rocksalt RbF in Fm-3m by HSE06+D3 → calculated minimum direct energy gap 7.96 eV [lab value: band gap = 10.35 eV (NaCl structure)]